First-principles data

formula  symmetry  theory  volume [A^3/atom]
TaNbBi₂  Imm2  rVV10  24.0